DFT results

HSE06 hybrid DFT run on 4H-SiC (space group P63mc), interstitial Ir, 4H polytype, charge 0, spin 1/2, about C1 symmetry, nucleus: C with 4 Si at 1.82 to 1.90 Å, 2.84 Å from the atom with the most spin finished: isotropic ¹³C hyperfine coupling constant = 18.9 MHz, axial component b of the carbon-13 hyperfine tensor (A∥ = a + 2b) = 2.95 MHz, spin-up minus spin-down electron count in the atom's Voronoi cell = 0.027 electrons, net s-electron spin within the atom's projector augmented-wave sphere = 0.003 electrons, integrated p spin density inside the atomic PAW sphere = 0.014 electrons